crystal; space group; case; functional; remark; result
aminated m-HfO2(001) with 3.8 bridging NH2/nm² and 3.8 bridging OH/nm²; -; intact adsorbed hexafluoroacetylacetone (enol), at a coverage of 0.95/nm²; r2SCAN on r2SCAN+rVV10 geometries; "the surface is metastable, as it has a lower form; at best metastable, as a reacted form is lower; a bond of the surface opens"; change in the vacuum energy level from the adsorbate-free to the adsorbate-covered surface 1.13 eV
sapphire (Al2O3); -; Zr_Al–C_O pair, charge 0, spin 1/2, about C1 symmetry, nucleus: Al with 5 O at 1.83 to 2.07 Å and 1 C at 1.94 Å, 1.94 Å from the atom with the most spin; DD-PBE0 on HSE06 geometries; -; "aluminum-27 nuclear quadrupole coupling eQV_zz/h -12.0 MHz; spin density integrated over the atom's Voronoi cell 0.008 electrons"
wet-chemical oxidation by H2SO5 of the Si-C bond of Si(OH)F2-CH2SiH3, a molecular cluster representing SiC or SiCO, in water; -; 3 explicit H2O added, c(etchant) = 1 mol/L, etchant parts already associated, alternative path other than the lowest, multistep oxidation; LC-ωPBE-D3(BJ)/SMD//B3LYP-D4; this method missed its lab check; Gibbs free energy barrier at 25 °C (largest rise from the reactants or any preceding minimum) 170.9 kJ mol⁻¹
ordered Hf0.5Zr0.5O2; Pc; Au_Hf defect, polar o-phase, (001) planes stacked Hf/Zr/Hf/Zr, q = -2, spin state S = 1/2, local symmetry ~C1; DD-PBE0 on HSE06 geometries; -; "total spin population on the Au atoms 0.55 electrons; total spin population on the Hf atoms 0.01 electrons; total spin population on the O atoms 0.42 electrons; total spin population on the Zr atoms 0.01 electrons"
the gas-phase protolysis IrF6 + CH3C(O)OH → Ir(CH3C(O)O)F5 + HF; -; -; ωB97X-D3(BJ); -; "entropy of reaction at 298 K and 1 bar -3.9 J/(mol K); ΣZPE(products) − ΣZPE(reactants) -12.3 kJ mol⁻¹"
reaction Hf(N(CH3)2)(NH3)(Cp)* → Hf(HN(CH3)2)(NH2)(Cp)* on Hf/N-terminated HfN(100); -; -; rev-vdW-DF2; "this method missed its lab check; only an estimate, as no saddle converged"; energy barrier for the surface reaction from the adsorbed initial state 1.31 eV
a-GeS2; -; reaction S-S + CH3OH → S-OCH3 + H-S of one molecule with one S-S bond, one bond chosen as typical (2.05 Å), attacked S coordinated by 1 S and 1 Ge, leaving S by 1 S and 1 Ge, angle to the bond 101°; r2SCAN+rVV10; "not checked against measurements; a learned potential made the glass"; insertion energy of the intact molecule from the gas phase to a site beside the bond in the empty glass -0.29 eV
(Ca, Mo) co-doped monoclinic HfO2 (P21/c) with 3.12% Ca and 3.12% Mo on the cation sites; -; σ = 0, single SQS configuration, Hf30CaMoO64; HSE06 on r2SCAN+rVV10 geometries; not checked against measurements; theoretical VBM–CBM gap (counting any defect levels) 2.86 eV
decomposition of surface-bound CH3CH2I to surface-bound CH3CHI and H on Rh(111) with 9.9 coadsorbed CO per nm²; -; surface cell area 1.01 nm²; RPBE//rev-vdW-DF2; the clean surface's value is doubtful; E_TS(covered) − E_TS(clean), both relative to the gas phase 2.24 eV
Al(CH3)ClF adsorbed on Al/Ru-terminated RuAl(110); -; -; rev-vdW-DF2; this method missed its lab check on binding energies; "free energy of adsorption with harmonic vibrational contributions at 200 °C and 10 Pa -0.61 eV; free energy of adsorption with harmonic vibrational contributions at 300 °C and 10 Pa -0.34 eV; free energy of adsorption with harmonic vibrational contributions at 400 °C and 10 Pa -0.07 eV"
zinc-blende GaAs; F-43m; vanadium-for-Ga substitution, charge -1, spin 3/2, about C3v symmetry, nucleus: As with 4 Ga at 2.44 to 2.45 Å, 6.31 Å from the atom with the most spin, mean of 3 alike; DD-PBE0 on HSE06 geometries; the isotropic part lacks core polarization; "⁷⁵As isotropic hfcc 24.4 MHz; ⁷⁵As anisotropic hyperfine constant b (A∥ = a + 2b) 1.01 MHz"
cubic Y2O3; Ia-3; Ge on Y's site next to Ge on Y's site, charge +1, spin 1/2, on the Y site with 6 O at a mean 2.28 Å and the Y site with 6 O at a mean 2.28 Å, about C1 symmetry, nucleus: O with 1 Ge at 1.85 Å and 3 Y at 2.36 to 2.47 Å, 1.85 Å from the atom with the most spin; DFT-HSE06; this charge is never the stable one; "smallest-magnitude principal value of the ¹⁷O hyperfine tensor -22.3 MHz; intermediate-magnitude principal value of the ¹⁷O hyperfine tensor -22.5 MHz; largest-magnitude principal value of the ¹⁷O hyperfine tensor -52.2 MHz; core correction A_1c to the ¹⁷O Fermi-contact hyperfine coupling 7.48 MHz"
hexagonal GaN; -; H_i–In_Ga pair, total magnetic moment 1 μB for q = 0 and 0 μB for q = -1, metastable configuration at q = 0; DFT-r2SCAN; "one charge is never the lowest (negative U); the pair isn't bound at some charges; such values missed their lab check"; "Franck–Condon shift d_FC in charge state 0, from the geometry of charge state -1 0.65 eV; Huang–Rhys factor on the q = 0 potential energy surface, starting from the q = -1 structure 17; effective vibrational energy ħΩ of the charge 0 state along the 0/-1 configuration coordinate 33 meV; Franck–Condon shift d_FC in charge state -1, from the geometry of charge state 0 0.83 eV; Huang–Rhys factor on the q = -1 potential energy surface, starting from the q = 0 structure 19; effective vibrational energy ħΩ of the charge -1 state along the 0/-1 configuration coordinate 40 meV"
a single F adatom on Mg(0001); -; -; DFT-PBEsol; not checked against measurements; ΔE_ads from the free atom (negative = exothermic) -6.137 eV
gas-phase reaction Ru(C2H5)Cp(CO) + Si(NH2)(OSiH3)3 → RuH(NHSi(OSiH3)3)(C2H5)Cp(CO); -; "second reactant: a molecular model of an amino group on oxide; surface modeled: silicon oxynitride"; PBE0-D3(BJ)//ωB97X-D3(BJ); not checked against measurements; enthalpy barrier at 298 K with respect to the free reactants on the singlet potential energy surface 58.3 kJ mol⁻¹
a-SiO2 terminated by OH at an areal density of 4.1 nm⁻²; -; "band of the bend of OH bonded to Si (the 2nd highest in wavenumber of 3 such; 2 modes per cell) at the reacting site before the step O-H* + O-MoOCl3* → (O)2MoOCl2* + HCl (earlier: MoOCl4 binds at O-H and loses Cl as HCl), cell area 1.5 nm²"; rev-vdW-DF2; "not checked against measurements; one small patch, and a learned potential made the glass"; IR intensity per cell with the field normal to the surface 14 km/mol
the reaction Al(N(CH3)2)3* → Al(N(CH3)2)2* + N(CH3)2* on Al/Ni-terminated NiAl(110) precovered with 2.4 dmap per nm²; -; 1.64 nm² cell, dmap: 1-dimethylamino-2-propoxide; harmonic transition-state theory on rev-vdW-DF2; "this method missed its lab check on clean surfaces' barriers; the surface itself rearranges; the layer rearranges into a higher form than its reference, and a lower one may exist; the layer has a lower arrangement that the search missed; may be too fast, as any rise to the separated fragments isn't counted"; "log10 of the forward rate coefficient in s⁻¹ at 200 °C 5.1; log10 of the forward rate coefficient in s⁻¹ at 300 °C 6.6; log10 of the forward rate coefficient in s⁻¹ at 400 °C 7.6"
AlN; P6_3mc; ordered alloy with Sn on 1 of 8 Al sites, wz-Al7SnN8, charge-neutral, SG Cm, stretched along [0001] under uniaxial stress conditions; DFT-r2SCAN; the cell distorts with no load, and only one orientation of that was followed; "true tensile stress at 11.9% strain 29.5 GPa; true tensile stress at 12.5% strain 29.2 GPa"
reaction MoH2Cp2* + O* → MoH2(Cp)* + cyclo[CH(O)CHCHCHCH]* on Mo(321); -; -; harmonic transition-state theory on rev-vdW-DF2; "this method missed its lab check on barriers; an adsorbate's ring lies on the surface, and has nearly left its metal; the path's real top is probably higher; only an estimate, as no saddle converged"; "200 °C forward rate constant per site at unit coverages, log10(k/s⁻¹) -11.5; 300 °C forward rate constant per site at unit coverages, log10(k/s⁻¹) -7.3; 400 °C forward rate constant per site at unit coverages, log10(k/s⁻¹) -4.3"
monoclinic ZrO2; P2_1/c; Se_O defect, charge +1, spin 1/2, on the O site with 3 Zr at a mean 2.09 Å, about C1 symmetry, nucleus: O with 3 Zr at 2.09 to 2.18 Å, 3.04 Å from the atom with the most spin; DFT-HSE06; this charge is never the stable one; "¹⁷O isotropic hyperfine coupling constant -7.00 MHz; anisotropic ¹⁷O hyperfine coupling constant b (A∥ = a + 2b) -3.91 MHz; quadrupolar coupling constant χ of oxygen-17 1.63 MHz; electric field gradient asymmetry parameter 0.34; spin density integrated over the atom's Voronoi cell 0.028 electrons; s contribution to the site's PAW-sphere spin magnetisation 0.001 electrons"
β-Si3N4(0001) with F and NH coverages of 6.0 and 6.0 nm⁻², respectively; -; top Si atom (originally bonded to 3 N and 1 F) carrying 1 OH (the surface has 1 F fewer), 1.50 nm² surface cell; r2SCAN+rVV10; -; "atoms-in-molecules (AIM) Bader charge of Si 3.25 e; overall QTAIM (Bader) charge of the ligands -0.85 e; outward shift of the Si atom 0.04 Å; minimum Si-surface bond length 1.70 Å; number of bonds anchoring the silicon atom to the surface that remain 3"
ordered Mg0.5Zn0.5O; Pmc2_1; H_i defect, ordered phase of the alloy; DFT-r2SCAN; -; "distance between H and its nearest neighbor O in the +1 charge state 0.96 Å; distance between H and its nearest neighbor Zn in the -1 charge state 1.74 Å"
the gas-phase protolysis Sb(N(CH3)2)3 + HCOOH → Sb(N(CH3)2)2(HCOO) + HN(CH3)2; -; -; r2SCAN-D4//ωB97X-D3(BJ); -; enthalpy change from reactants to products at 298 K -54.5 kJ mol⁻¹
bare anatase TiO2(101); -; "O atom (bonded to H and C; donating an H bond to O) of intact adsorbed acetic acid, coverage 0.86 per nm²"; PBEsol ΔSCF on r2SCAN+rVV10 geometries; -; "BE(O 1s) relative to E_vac of the surface prior to adsorption (single-line experimental calibration) 538.93 eV; O 1s binding energy shift relative to the substrate peak 3.26 eV"
bare, distorted (100) surface of cubic TaN; -; "surface Ta atom (bonded to 5 N, and to C of the adsorbate; 0.6 Å below the adsorbate-free surface's top heavy atom) beside intact adsorbed AlMe2Cl, at a coverage of 0.65/nm²"; RPBE ΔSCF on r2SCAN+rVV10 geometries; "its lab check passed, but had no case like this; the thin slab distorts; the surface is metastable, as it has a lower form; the slab is probably too thin, so it may be 0.4 eV off"; Ta 4f7/2 binding energy shift relative to the substrate peak -0.17 eV
Zr(NMe2)4 adsorbed on hydroxylated wurtzite ZnO(0001), with 5.6 bridging OH per nm²; -; coverage 0.92 × 10¹⁴ cm⁻², molecular state; r2SCAN+rVV10; "the slab has an unscreened polarization field; a bond of the surface opens"; "minimum Zr-O distance between adsorbate Zr and surface O 2.24 Å; minimum N-Zn distance between adsorbate N and surface Zn 2.05 Å; largest Δr(Zr–N) upon adsorption 0.210 Å; largest Δr(C–N) upon adsorption 0.029 Å; largest Δr(C–H) upon adsorption 0.010 Å"
amorphous oxide of In and Zn in the atomic ratio 1:1; -; "In atom (bonded to 5 O and 1 H; to 6 O without the defect; 2.44 Å from the defect) at an O vacancy with one H 4.2 Å away (charge +1; as H on metal; the missing O was bonded to 3 In and 1 Zn; the metals nearest to the vacant site are In at 2.0 Å, In at 2.3 Å, In at 2.5 Å, Zn at 2.6 Å and Zn at 2.6 Å)"; DFT-r2SCAN; "not checked against measurements; a learned potential made the glass; without the cell's charged background, about 0.2 eV higher per unit of positive charge; with the core hole its sign may differ"; "ΔE_B(In 1s, initial state) with respect to the pristine-film In average 0.52 eV; initial-state ΔBE(In 1s) vs. the same atom without the defect 0.50 eV"
wurtzite Al0.75Sc0.25N with Ti on 8.33% of the cation sites and C on 8.33% of the anion sites; -; 0 GPa, one Al32Sc12Ti4C4N44 quasirandom supercell, lowest of the unconstrained ferroelectric switching paths found, 48 formula units; DFT-r2SCAN; not checked against measurements; polarization switching barrier 64.9 meV per formula unit
gas-phase ion-pair formation e⁻ + Mo(vtms)(CO)4 → Mo(vtms)(CO)3⁻ (rearranged) + CO⁺ + e⁻; -; vtms: vinyltrimethylsilane; PBE0-D3(BJ)//ωB97X-D3(BJ); "not checked against measurements; a structure keeps a stray imaginary mode"; 0 K thermochemical threshold energy 13.92 eV
H-terminated Si(111) (apart from the reaction site); -; band of the Si-H stretch of SiH bonded to three Si (2 modes per cell) at the reacting site after the step SiHCl3(g) → SiHCl2* + Cl* (at two neighbouring top atoms (bare Si and bare Si)), cell area 1.2 nm²; rev-vdW-DF2; the product may have lower forms; avg. bond length (stretching bonds) 1.502 Å
amorphous Ga2O3; -; "O atom (bonded to 3 Ga; 2.93 Å from the defect) at interstitial H (charge -1; as a hydroxyl; nearest metals Ga at 2.4 Å, Ga at 2.5 Å, Ga at 2.8 Å, Ga at 3.0 Å and Ga at 3.0 Å)"; DFT-r2SCAN; "such values missed their lab check; a learned potential made the glass; metals trap two of the electrons; includes a lasting rearrangement of the glass"; "¹⁷O QCC (C_Q) 5.20 MHz; quadrupolar asymmetry parameter η_Q 0.83"
the product complex of the gas-phase silylation Zr(N(CH3)2)4 + SiH4 → Zr(N(CH3)2)3(SiH3) + HN(CH3)2; -; singlet; r2SCAN-D4//ωB97X-D3(BJ); not checked against measurements; H − H(separated reactants) at 298 K 19.3 kJ mol⁻¹